DFT (PBEsol) gives cubic boron arsenide in F-43m, no. 216 (biaxially strained by +2% in the (110) plane) a minimum optical phonon frequency ω_min at the Γ point (imaginary modes negative) of 655.6 cm^-1, an orientation-averaged phonon thermal conductivity at 300 K of 1112 W/m·K and an orientation-averaged phonon thermal conductivity at 300 K for isotopically pure material of 1277 W/m·K. In experiments on unstrained BAs (zincblende, F-43m), the thermal conductivity is 1300 W/(m K) (single crystal, 298 K).